Simulation summary

formula	space group	case	theory	DMFT bandgap E<sub>g</sub> in the PM phase [eV]	maximum persistent local magnetic moment along one axis in the paramagnetic state (DMFT) [μ_B]
HfCoPd<sub>2</sub>	No. 123	double counting: fixed, bands: r2scan, kelvin: 600	r2SCAN+DMFT at 600 K with a fixed double counting, paramagnetic	0.0	0.44